Q: What does r2SCAN+rVV10 give for a neutral niobium vacancy defect (VNb) in monoclinic HfNbSeTe$_3$ in Pm, #6 (24-atom host supercell)?
A: The density of states within about 0.4 eV of the Fermi level is 0.441 states/eV per atom.

Q: What does HSE12 give for the (001) face of pyrite-type ZnO$_2$ (4.9 Å thin film)?
A: The calculated smallest direct gap is 4.688 eV.

Task: estimate the PET-OMat-S (machine-learned potential) result for the (100) face of tetragonal FePt$_2$Ni in I$\bar{4}$m2, #119 (9.3 Å thin film).
Answer: surface energy 2.11 J/m2

Q: What does r2SCAN meta-GGA give for the (001) surface of NiB in Cmcm (10.4 Å film)?
A: The density of states within about 0.2 eV of the Fermi level is 0.271 states/eV per atom.

Q: What does DFT (PBEsol) give for the (110) face of cubic CrMnIrSi in F$\bar{4}$3m, #216 (6.2 Å thin film) (remark: doubtful)?
A: The net magnetic moment is 1.06 μB/atom.

Task: estimate the DFT (PBEsol) result for a neutral germanium vacancy defect (VGe) (site 4 of 4) in monoclinic ordered Sn$_{0.2}$Ge$_{0.8}$ in C2/m, #12 (30-atom supercell, Sn-rich conditions) (remark: doubtful: it relaxed to a cell whose proportions differ from the given one's by over 8%).
Answer: formation energy 2.23 eV

Task: estimate the DFT (PBEsol) result for tetragonal Ca$_5$Mg$_4$Al in P4/mmm, #123 (remark: without LO-TO splitting).
Answer: highest zone-center phonon frequency 215 cm-1

Task: estimate the DFT-LDA result for the (10-11) surface of ScPd3Au3 in R-3 (11.8 Å film) (remark: doubtful: it includes the strain energy of another functional's geometry).
Answer: surface energy 1.91 J/m2

Q: What does DFT-LDA give for Mn substituting for Cu in stannite Cu2CdSnSe4 in I-42m (25% Mn) (remark: doubtful: the moment doesn't fit the electron count, so bands are partly filled on this k-mesh)?
A: The net spin moment of the cell is 4.126 μB and the largest spin moment on one atom is 3.643 μB.

Task: estimate the optPBE-vdW result for Cu substituting for Zn in Ca3Ni7Zn2 in C2/m (1 in 6).
Answer: density of states within about 0.4 eV of the Fermi level 0.754 states/eV per atom

Task: estimate the r2SCAN meta-GGA result for Mg2HgZnSe4 in I-42m.
Answer: mean electron effective mass 0.15 m_e

Task: estimate the BEEF-vdW result for a lithium substitutional on copper (LiCu) in gamma-TiCu in P4/nmm, #129 (1/16 substitution).
Answer: density of states within about 0.4 eV of the Fermi level 0.612 states/eV per atom

Q: What does AM05 give for neutral antisite iron on the platinum sublattice (FePt) (next to 2 Fe and 10 Ni) in monoclinic FePt$_3$Ni$_8$ in P2/m, #10 (24-atom simulation cell, with respect to the elemental phases) (remark: doubtful: it includes the strain energy of another functional's geometry)?
A: The formation energy is 0.49 eV.

Q: What does DFT (PBEsol) give for the (010) surface of Ti4CoAl3 in Cm (4.5 Å film)?
A: The net magnetic moment is 0.03 μB/atom.

Task: estimate the r2SCAN meta-GGA result for an arsenic substitutional on selenium (AsSe) (site 3 of 3) in monoclinic ordered Mg$_{0.375}$Zn$_{0.625}$S$_{0.625}$Se$_{0.375}$ in Pm, #6 (1/6 substitution) (remark: doubtful: the moment doesn't fit the electron count, so bands are partly filled on this k-mesh).
Answer: net spin moment of the cell 0.778 μB and largest spin moment on one atom 0.237 μB

Task: estimate the DFT (PBEsol) result for tetragonal IrCo$_4$ in I4/mmm, #139 (remark: without LO-TO splitting).
Answer: highest zone-center phonon frequency 264 cm-1

Q: What does DFT-LDA give for monoclinic Cu$_{11}$Ga$_3$ in Pm, #6?
A: The density of states within about 0.4 eV of the Fermi level is 0.292 states/eV per atom.

Task: estimate the HSE06 hybrid DFT result for the (001) face of orthorhombic CrGe$_2$ in Pnma, #62 (8.2 Å thin film).
Answer: calculated band gap 0.00 eV

Task: estimate the DFT (PBEsol) result for the (10$\bar{1}$0) face of trigonal NbMoCo$_4$ in P$\bar{3}$m1, #164 (4.0 Å thin film).
Answer: work function 4.28 eV

Task: estimate the HSE06 hybrid DFT result for Cd substituting for In (site 2 of 4) in In4AlPSb4 in Cm (1 in 12) (remark: doubtful).
Answer: substitution energy 0.71 eV

Q: What does DFT-LDA give for the (010) face of orthorhombic FeCo$_5$Al$_6$ in Cmmm, #65 (6.0 Å thin film)?
A: The net magnetic moment is 0.22 μB/atom.

Q: What does HSE06 hybrid DFT give for neutral antisite zinc on the cadmium sublattice (ZnCd) in rhombohedral MgCdZn$_4$S$_6$ in R3m, #160 (48-atom simulation cell, with respect to the elemental phases) (remark: doubtful: it includes the strain energy of another functional's geometry)?
A: The formation energy is -0.63 eV.

Q: What does r2SCAN meta-GGA give for Pd substituting for Ni in CaNiN in P42/mmc (12.5% Pd)?
A: The density of states within about 0.4 eV of the Fermi level is 0.468 states/eV per atom.

Q: What does DFT (PBEsol) give for orthorhombic RbKCuAs in Ama2, #40 (remark: doubtful)?
A: The mean electronic relative permittivity is 6.670 and the long-wavelength refractive index (mean over directions) is 2.583.

Q: What does HSE06 hybrid DFT give for a neutral platinum vacancy defect (VPt) (next to 4 Cr and 8 Pt) in tetragonal YCrPt$_6$ in P4/mmm, #123 (32-atom simulation cell, with respect to the elemental phases) (remark: doubtful: it includes the strain energy of another functional's geometry)?
A: The formation energy is 1.43 eV.

Q: What does r2SCAN meta-GGA give for an iodine substitutional on tellurium (ITe) in rock-salt InTe (1/16 substitution) (remark: doubtful)?
A: The substitution energy is 0.13 eV.

Q: What does r2SCAN+SOC give for the (100) face of monoclinic Zn$_2$Ga$_2$Al$_3$ in C2/m, #12 (5.7 Å thin film)?
A: The surface energy is 0.74 J/m2.

Q: What does r2SCAN meta-GGA give for a cadmium substitutional on gold (CdAu) in rhombohedral AuAgF$_6$ in R$\bar{3}$, #148 (1/4 substitution) (remark: doubtful: it relaxed to a cell whose proportions differ from the given one's by over 8%)?
A: The reflectance at 589 nm is 31.67 %, the refractive index at 589 nm is 1.544, the extinction coefficient at 589 nm is 1.602, the refractive index at 193 nm is 1.182 and the extinction coefficient at 193 nm is 1.247.

Q: What does r2SCAN meta-GGA give for a neutral aluminum vacancy defect (VAl) (site 1 of 2) in monoclinic Ga$_2$AlP$_3$ in Pm, #6 (24-atom host supercell)?
A: The mean outward shift of the defect site's first shell of neighbours is 0.002 Å and the largest shift of a host atom is 0.067 Å.

Task: estimate the r2SCAN meta-GGA result for triclinic Ba$_8$IrO$_2$ in P$\bar{1}$, #2.
Answer: lattice constant a 7.316 Å, lattice constant b 8.905 Å and lattice constant c 8.906 Å

Q: What does AM05 give for a neutral barium interstitial ($\mathrm{Ba_{i}}$) in hexagonal ordered Ba$_{0.5}$Sr$_{0.5}$Pt$_4$B in P6/mmm, #191 (36-atom simulation cell, with respect to the elemental phases) (remark: doubtful: it includes the strain energy of another functional's geometry)?
A: The formation energy is 3.32 eV.

Experimentally, undoped HgSe (F-43m) has a band gap of 0.0 eV (zero-gap material).
Q: What does r2SCAN+SOC give for a bismuth substitutional on mercury (BiHg) in cinnabar-type HgSe (1/12 substitution)?
A: The calculated widest gap near the Fermi level is 0.531 eV and the calculated gap between filled and empty levels is 0.000 eV.